Simulation summary

PtAsF, sheet, +3% uniaxial strain in its plane, at right angles to a shortest lattice vector, other dimensions held
functional: DFT (LDA)
remark: without LO-TO splitting
highest Γ-point phonon frequency: 340 1/cm

wurtzite cadmium selenide in P6_3mc, (0001)-plane biaxial strain: -0.75%
functional: vdW-DF-C09
remark: without LO-TO splitting
highest Γ-point phonon frequency: 197 1/cm